## orthorhombic BaMo₂O₁₁Se₂ (Cmc2₁, orthorhombic)
r2SCAN meta-GGA results
Ba root mean square displacement (1D RMSD) at 298 K: 0.109 Å
Mo root mean square displacement (1D RMSD) at 298 K: 0.093 Å
Se root mean square displacement (1D RMSD) at 298 K: 0.096 Å
O root mean square displacement (1D RMSD) at 298 K: 0.132 Å

## orthorhombic MnB₄ (Pnnm, orthorhombic)
r2SCAN meta-GGA results
mean vibrational wavenumber of the Mn sublattice: 335 cm-1
mean vibrational wavenumber of the B sublattice: 640 cm-1